formula & symmetry & method & result & measured \\
\hline
tetragonal tungstic oxide & P4/nmm & GGA-PBEsol & calculated Eg (direct) 0.540 eV & WO3 (P21/c): smallest direct gap = 3.5 eV (direct optical gap, photoelectrochemical) \\
Al3GaAs3Sb & R3m & DFT-LDA & V/N 23.8 A^3/atom & - \\